According to GGA-PBE, Ag2TaNbO6 in Cm (remark: doubtful) has a hole conductivity effective mass (directional harmonic mean) of 1.694 m_0. At the MS2 level, hexagonal tungsten molybdenum oxide WMoO4 in #187 (biaxially strained by -2% in the (0001) plane) shows a hole conductivity effective mass (directional harmonic mean) of 0.545 m_0. At the optB88-vdW level, orthorhombic Mg2PbSe2S in #36 shows a hole conductivity effective mass (directional harmonic mean) of 1.118 m_0. At the SCAN level, rhombohedral aluminum bismuth iron oxide AlBiFe2O6 in #146 (uniaxial [0001] strain of +1.5%, laterally clamped) shows a hole conductivity effective mass (directional harmonic mean) of 1.451 m_0 and a largest atomic spin magnetic moment of 3.972 μ_B. According to r2SCAN+D4, trigonal In4TeSeS2 in #156 has a hole conductivity effective mass (directional harmonic mean) of 0.327 m_0. At the LDA level, monoclinic sodium silver bismuth sulfide Na2AgBi3S6 in #12 (biaxially strained by -1% in the (001) plane) shows a hole conductivity effective mass (directional harmonic mean) of 0.455 m_0. At the GGA-PBE level, beta-NaS (biaxially strained by +1% in the (0001) plane) (remark: doubtful) shows a hole conductivity effective mass (directional harmonic mean) of 1.007 m_0. At the GGA-PBE level, monoclinic scandium indium oxide ScInO3 in #12 shows a hole conductivity effective mass (directional harmonic mean) of 2.660 m_0. At the GLLB-SC level, rhombohedral lithium silver niobium oxide LiAgNb2O6 in #146 (remark: doubtful) shows a hole conductivity effective mass (directional harmonic mean) of 2.807 m_0. At the r²SCAN level, monoclinic La2Sc2N3F3 in #6 shows a hole conductivity effective mass (directional harmonic mean) of 1.389 m_0. According to PBEsol+D3(BJ), CsGaBrF2 in Imm2 (remark: doubtful) has a hole conductivity effective mass (directional harmonic mean) of 6.088 m_0. According to PBEsol+U, monoclinic scandium copper indium oxide ScCu3In2O6 in #12 (uniaxial [010] strain of +1.5%, laterally clamped) (remark: doubtful) has a hole conductivity effective mass (directional harmonic mean) of 2.723 m_0. At the LDA level, Mg3Cd4HgSe8 in Pm (+1% biaxial strain in the (010) plane) shows a hole conductivity effective mass (directional harmonic mean) of 0.238 m_0, a strain energy Es of 1.065 meV/atom and a half-trace of the in-plane stress tensor (compression negative) of 0.727 GPa. According to GGA-PBEsol, tetragonal strontium aluminum zirconium oxide SrAl2ZrO6 in #121 has a hole conductivity effective mass (directional harmonic mean) of 0.986 m_0. According to LDA, cubic sodium lanthanum tin oxide NaLaSn2O6 in #225 (pressure: 10 GPa) (remark: doubtful) has a hole conductivity effective mass (directional harmonic mean) of 1.111 m_0. At the GGA-PBEsol level, hexagonal bismuth gallium oxide BiGaO3 in #194 (remark: doubtful) shows a hole conductivity effective mass (directional harmonic mean) of 1.237 m_0. According to LDA, CdZnSe2 in P-4m2 has a hole conductivity effective mass (directional harmonic mean) of 0.132 m_0. According to LDA, MgSnV2O8 in Amm2 has a hole conductivity effective mass (directional harmonic mean) of 1.263 m_0. According to mBJ, Sr2ZrTiO6 in P4/mmm (remark: doubtful) has a hole conductivity effective mass (directional harmonic mean) of 1.562 m_0. At the r²SCAN level, Y2GeSiO7 in Cm (remark: doubtful) shows a hole conductivity effective mass (directional harmonic mean) of 3.109 m_0. At the LDA level, anti-Ruddlesden–Popper Ba4As2O in I4/mmm shows a hole conductivity effective mass (directional harmonic mean) of 0.266 m_0. At the GGA-PBEsol level, rhombohedral lithium bismuth oxide LiBiO3 in #167 (remark: doubtful) shows a hole conductivity effective mass (directional harmonic mean) of 2.894 m_0. According to GGA-PBE, rhombohedral gallium phosphide GaP in #166 (biaxially strained by -2.4% in the (10-10) plane) has a hole conductivity effective mass (directional harmonic mean) of 0.221 m_0, a strain energy Es of 13.45 meV/atom and a half-trace of the in-plane stress tensor (compression negative) of -4.284 GPa. Experimentally, unstrained GaP (F-43m) has a hole mass of 0.5 m_e (mean value). At the GGA-PBE level, orthorhombic sodium lithium aluminum sulfide NaLiAl2S4 in #20 shows a hole conductivity effective mass (directional harmonic mean) of 1.120 m_0.